First-principles data

Q: What does PET-OMat-S (machine-learned potential) give for Pt2PdTe3Se3 in P31m (remark: doubtful: it includes the strain energy of another functional's geometry)?
A: The energy of mixing from Pt2PdTe6 and Pt2PdSe6 in the P-31m structure is 6.465 meV/atom.